{"formula": "a-InGaZnO₄ model prepared by cooling at 3 K/ps", "case": "Ga atom (neighbours O at 1.80, 1.81 and 1.86 Å; H at 1.67 Å; nearest metal Zn at 3.05 Å; 1.67 Å from the defect) at an O vacancy holding two H (charge +2; as one H on metal and a hydroxyl; the missing O was bonded to 2 In, 1 Ga and 1 Zn; nearest metals Ga at 1.9 Å, Zn at 2.1 Å, In at 2.3 Å, In at 2.5 Å and Zn at 3.3 Å)", "xc": "r²SCAN", "remark": "not checked against measurements; a learned potential made the glass; without the cell's charged background, about 0.2 eV higher per unit of positive charge; with the core hole its sign may differ", "initial-state Ga 1s core-level shift (CLS) from the mean Ga binding energy in the defect-free film [eV]": 0.69, "initial-state Ga 1s core-level binding energy shift relative to the same atom in the defect-free structure [eV]": 0.88}